Q: What does optB88-vdW//rev-vdW-DF2 give for the reaction Ni(EtCp)2(g) + 6 SiH2Cl2(g) → NiSi2(s) + 2 cyclo[C(CCH2)CHCHCHCH](g) + 4 SiHCl3(g) + 7 H2(g) (remark: this method missed its lab check, putting depositions too far uphill)?
A: The ΔE<sub>rxn</sub> (electronic) is 3.89 eV, the Gibbs free energy of reaction at 200 °C and 1 bar partial pressure of each gas is -0.36 eV, the Gibbs free energy of reaction at 300 °C and 1 bar partial pressure of each gas is -1.06 eV and the Gibbs free energy of reaction at 400 °C and 1 bar partial pressure of each gas is -1.77 eV.

Task: estimate the rev-vdW-DF2 result for the reaction Ru(acac)3(g) + [Al(N(CH3)2)3]2(g) → Ru(s) + 2 Al(N(CH3)2)2(acac)(g) + Hacac(g) + 2 CH3NCH2(g) + 1/2 H2(g) (Hacac: acetylacetone (enol), acac: acetylacetonate) (remark: this method missed its lab check, putting depositions too far uphill).
Answer: ΔE<sub>rxn</sub> (electronic) 0.00 eV, Gibbs free energy of reaction at 200 °C and 1 bar partial pressure of each gas -3.35 eV, Gibbs free energy of reaction at 300 °C and 1 bar partial pressure of each gas -3.97 eV and Gibbs free energy of reaction at 400 °C and 1 bar partial pressure of each gas -4.58 eV

Task: estimate the RPBE//rev-vdW-DF2 result for the reaction Rh(C2H4)2(acac)(g) + 19/4 O2(g) → Rh(s) + 2 C2H4(g) + 3 CO2(g) + 2 CO(g) + 7/2 H2O(g) (acac: acetylacetonate) (remark: this method missed its lab check, putting depositions too far uphill).
Answer: ΔE<sub>rxn</sub> (electronic) -17.35 eV, Gibbs free energy of reaction at 200 °C and 1 bar partial pressure of each gas -20.90 eV, Gibbs free energy of reaction at 300 °C and 1 bar partial pressure of each gas -21.60 eV and Gibbs free energy of reaction at 400 °C and 1 bar partial pressure of each gas -22.29 eV

Task: estimate the r2SCAN+rVV10//rev-vdW-DF2 result for the reaction Ti(N(CH3)2)4(g) + Si2H6(g) → TiSi2(s) + 4 CH3NCH2(g) + 5 H2(g) (remark: this method missed its lab check, putting depositions too far uphill).
Answer: ΔE<sub>rxn</sub> (electronic) 5.12 eV, Gibbs free energy of reaction at 200 °C and 1 bar partial pressure of each gas 0.08 eV, Gibbs free energy of reaction at 300 °C and 1 bar partial pressure of each gas -0.81 eV and Gibbs free energy of reaction at 400 °C and 1 bar partial pressure of each gas -1.70 eV

Q: What does RPBE//rev-vdW-DF2 give for the reaction MoO2Cl2(g) + 3 SiH4(g) → Mo(s) + SiCl2(g) + 2 SiO(g) + 6 H2(g) (remark: this method missed its lab check, putting depositions too far uphill)?
A: The ΔE<sub>rxn</sub> (electronic) is 3.37 eV, the Gibbs free energy of reaction at 200 °C and 1 bar partial pressure of each gas is 0.11 eV, the Gibbs free energy of reaction at 300 °C and 1 bar partial pressure of each gas is -0.51 eV and the Gibbs free energy of reaction at 400 °C and 1 bar partial pressure of each gas is -1.14 eV.

Q: What does optB88-vdW//rev-vdW-DF2 give for the reaction 3 Al(CH3CH(CH2)CH3)3(g) + 4 Ti(CH3)Cl3(g) → Al3Ti(s) + 3 TiCl4(g) + 5/2 CH3CH(CH3)CH3(g) + 13/2 CH3C(CH2)CH3(g) + 4 CH4(g) (remark: this method missed its lab check, putting depositions too far uphill)?
A: The ΔE<sub>rxn</sub> (electronic) is -0.85 eV, the Gibbs free energy of reaction at 200 °C and 1 bar partial pressure of each gas is -6.86 eV, the Gibbs free energy of reaction at 300 °C and 1 bar partial pressure of each gas is -8.04 eV and the Gibbs free energy of reaction at 400 °C and 1 bar partial pressure of each gas is -9.19 eV.

Q: What does optB88-vdW//rev-vdW-DF2 give for the reaction 3 Rh(Me-amd)(CO)2(g) + 4 SiH4(g) → Rh3Si4(s) + 3 CH3NCCH2(g) + 3 HCN(g) + 6 CO(g) + 25/2 H2(g) (Me-amd: N,N'-dimethylacetamidinate) (remark: this method missed its lab check, putting depositions too far uphill)?
A: The ΔE<sub>rxn</sub> (electronic) is 8.58 eV, the Gibbs free energy of reaction at 200 °C and 1 bar partial pressure of each gas is -4.33 eV, the Gibbs free energy of reaction at 300 °C and 1 bar partial pressure of each gas is -6.60 eV and the Gibbs free energy of reaction at 400 °C and 1 bar partial pressure of each gas is -8.91 eV.

Task: estimate the rev-vdW-DF2 result for the reaction Mo(N(CH3)2)4(g) + 2/3 Si3H8(g) → MoSi2(s) + 4 HN(CH3)2(g) + 2/3 H2(g) (remark: this method missed its lab check, putting depositions too far uphill).
Answer: ΔE<sub>rxn</sub> (electronic) -3.55 eV, Gibbs free energy of reaction at 200 °C and 1 bar partial pressure of each gas -5.09 eV, Gibbs free energy of reaction at 300 °C and 1 bar partial pressure of each gas -5.46 eV and Gibbs free energy of reaction at 400 °C and 1 bar partial pressure of each gas -5.82 eV

Task: estimate the optB88-vdW//rev-vdW-DF2 result for the reaction Ir(acac)(CO)2(g) + 9/2 CH3OH(g) → Ir(s) + 4 CH3CHO(g) + 7/2 HCHO(g) + H2O(g) (acac: acetylacetonate) (remark: this method missed its lab check, putting depositions too far uphill).
Answer: ΔE<sub>rxn</sub> (electronic) 3.38 eV, Gibbs free energy of reaction at 200 °C and 1 bar partial pressure of each gas 0.54 eV, Gibbs free energy of reaction at 300 °C and 1 bar partial pressure of each gas 0.07 eV and Gibbs free energy of reaction at 400 °C and 1 bar partial pressure of each gas -0.41 eV

Task: estimate the rev-vdW-DF2 result for the reaction 13/6 NbSi2(s) + Nb(CH3O)5(g) → 5/2 SiO2(s) + 19/6 NbC(s) + 11/6 SiC(s) + 15/2 H2(g) (remark: this method missed its lab check, putting depositions too far uphill).
Answer: ΔE<sub>rxn</sub> (electronic) -8.63 eV, Gibbs free energy of reaction at 200 °C and 1 bar partial pressure of each gas -12.94 eV, Gibbs free energy of reaction at 300 °C and 1 bar partial pressure of each gas -13.51 eV and Gibbs free energy of reaction at 400 °C and 1 bar partial pressure of each gas -14.09 eV

Q: What does optB88-vdW//rev-vdW-DF2 give for the reaction Co(tmeda)Cl2(g) + 3 Si2Cl6(g) → CoSi(s) + tmeda(g) + 5 SiCl4(g) (tmeda: tetramethylethylenediamine) (remark: this method missed its lab check, putting depositions too far uphill)?
A: The ΔE<sub>rxn</sub> (electronic) is -1.81 eV, the Gibbs free energy of reaction at 200 °C and 1 bar partial pressure of each gas is -2.97 eV, the Gibbs free energy of reaction at 300 °C and 1 bar partial pressure of each gas is -3.17 eV and the Gibbs free energy of reaction at 400 °C and 1 bar partial pressure of each gas is -3.36 eV.

Task: estimate the optB88-vdW//rev-vdW-DF2 result for the reaction Sc(N(CH3)2)3(g) + 3 Al(CH3)3(g) → Al3Sc(s) + 3 CH3NCH2(g) + 3 C2H6(g) + 3 CH4(g) (remark: this method missed its lab check, putting depositions too far uphill).
Answer: ΔE<sub>rxn</sub> (electronic) -0.67 eV, Gibbs free energy of reaction at 200 °C and 1 bar partial pressure of each gas -2.83 eV, Gibbs free energy of reaction at 300 °C and 1 bar partial pressure of each gas -3.28 eV and Gibbs free energy of reaction at 400 °C and 1 bar partial pressure of each gas -3.71 eV